Task: estimate the vdW-DF-C09 result for a (110)-oriented surface of Ti₅Co₃Al₂ [P4/mmm, no. 123] (8.1-Å-thick slab) (remark: doubtful: it includes the strain energy of another functional's geometry).
Answer: surface energy 2.2 J/m2

Task: estimate the HSEsol result for a (100)-oriented surface of Pt₂Sn [I4/mmm, no. 139] (9.8-Å-thick slab) (remark: doubtful: it includes the strain energy of another functional's geometry).
Answer: surface energy 1.5 J/m2

Task: estimate the PET-OMat-S (machine-learned potential) result for a (112̄0)-oriented surface of hcp Au [P6₃/mmc, no. 194] (8.6-Å-thick slab).
Answer: surface energy 0.8 J/m2
Experiment gives Au (Fm-3m) a mean surface energy of 1.41 J/m² (near melting point).

Task: estimate the r2SCAN result for a (100)-oriented surface of CsHO [Pnma, no. 62] (11.0-Å-thick slab).
Answer: surface energy 0.2 J/m2

Task: estimate the optPBE-vdW result for the (10-10) surface of NpIrSn [P-62m] (19.0 Å film) (remark: doubtful: it includes the strain energy of another functional's geometry).
Answer: surface energy 1.4 J/m2

Q: What does PBEsol give for a (112̄0)-oriented surface of Co₂AuCuSn₄ [P3̄m1, no. 164] (10.1-Å-thick slab)?
A: The surface energy is 1.3 J/m2.

Q: What does PET-OMat-S (machine-learned potential) give for a (010)-oriented surface of Cs₂Zn₂STe₂ [C2/m, no. 12] (11.0-Å-thick slab)?
A: The surface energy is 0.2 J/m2.

Q: What does GAM give for the (101) surface of alpha-CuAlBr4 [P-42c] (5.0 Å film) (remark: doubtful: it includes the strain energy of another functional's geometry)?
A: The surface energy is 0.1 J/m2.

Q: What does r2SCAN give for a (100)-oriented surface of CaMgTaN₃ [P2₁/m, no. 11] (11.5-Å-thick slab)?
A: The surface energy is 2.2 J/m2.

Task: estimate the PBEsol result for the (001) surface of Y2FeC2 [C2/m] (22.5 Å film).
Answer: surface energy 2.0 J/m2

Task: estimate the HSE12s result for a (110)-oriented surface of L21 ScNi₂Ga (4.2-Å-thick slab) (remark: doubtful: it includes the strain energy of another functional's geometry).
Answer: surface energy 1.4 J/m2

Q: What does EAM (force field) give for a (001)-oriented surface of FeCo₂Al₈ [Immm, no. 71] (5.3-Å-thick slab) (remark: not the ground state)?
A: The surface energy is 1.3 J/m2.

Task: estimate the rev-vdW-DF2 result for the (110) surface of AuCu [Pm-3m] (10.8 Å film) (remark: doubtful: it includes the strain energy of another functional's geometry).
Answer: surface energy 1.3 J/m2

Task: estimate the HSE06 result for the (100) surface of AuAsTe [P-1] (11.8 Å film) (remark: doubtful: it includes the strain energy of another functional's geometry).
Answer: surface energy 0.3 J/m2

Q: What does r2SCAN give for the (10-11) surface of Ti2PdCu2Zn2 [R-3m] (3.6 Å film) (remark: doubtful)?
A: The surface energy is 1.8 J/m2.

Q: What does r2SCAN+D4 give for the (100) surface of B5N4P [I-4] (12.1 Å film)?
A: The surface energy is 3.9 J/m2.

Task: estimate the PBEsol result for a (001)-oriented surface of ScZr₂Bi [Cmcm, no. 63] (6.4-Å-thick slab).
Answer: surface energy 1.5 J/m2

Q: What does PET-MAD-S 1.6 (machine-learned potential) give for a (101̄0)-oriented surface of Y₃Rh₂PdIn₃ [P6̄2m, no. 189] (19.4-Å-thick slab)?
A: The surface energy is 1.3 J/m2.

Task: estimate the r2SCAN result for the (100) surface of Ag3Sn [Imm2] (7.8 Å film).
Answer: surface energy 0.7 J/m2

Task: estimate the optB88-vdW result for a (101̄1)-oriented surface of AlB2-type ZrB₂ (12.9-Å-thick slab) (remark: doubtful: it includes the strain energy of another functional's geometry).
Answer: surface energy 3.0 J/m2

Task: estimate the PBEsol result for a (001)-oriented surface of Y₃Co [Pnma, no. 62] (15.4-Å-thick slab).
Answer: surface energy 1.2 J/m2

Q: What does EAM (force field) give for the (110) surface of MgZrNi2 [Fm-3m] (8.7 Å film)?
A: The surface energy is 1.4 J/m2.

Task: estimate the r2SCAN result for the (11-20) surface of TaSnSe2 [P63/mmc] (6.8 Å film).
Answer: surface energy 0.8 J/m2

Task: estimate the r2SCAN result for a (101̄0)-oriented surface of ScNiAl [P6̄2m, no. 189] (17.7-Å-thick slab).
Answer: surface energy 2.0 J/m2